{"formula": "YCI", "sg": "C2/m", "xc": "r2SCAN+rVV10", "theoretical density [g/cm^3]": 5.14, "ΔE vs. competing phases [meV/atom]": -20, "E_coh per atom [eV atom⁻¹]": 5.56, "DOS at the Fermi level [per eV per atom]": 0.33}